DFT results

O vacancy with 2 N in place of 2 O beside it near the interface of amorphous Al2O3 on bixbyite In2O3(001), 0.0 Å into the bixbyite In2O3 from interface 1 by TASK (remark: one site in one model; one charge is only metastable; includes a wider rearrangement of the stack; the same calculation in HSE06 missed its lab check) => ε(+3/+2) above EV of bixbyite In2O3 2.69 eV